DFT results

When the initial uptake of Si2H6 with no inhibitor on bare Si(100), with buckled dimers (p(2×2)) versus methylated amorphous SiO2 (a model of SiOCH), with 2.8 Si-CH3 and 1.4 OH per nm² (p_precursor = 10 Pa) is calculated with transition-state theory on optB88-vdW//r2SCAN+rVV10 (no better than guessing on published processes) (remark: r2SCAN+rVV10 missed its lab check on sticking probabilities; first steps on ideal surfaces, not a film's selectivity; one patch of a glass that a learned potential made; the slab may have a lower form; this approach missed its lab check on selectivity), the log₁₀ of the uptake rate on bare Si relative to that on SiOCH (T = 400 °C) is 9.8.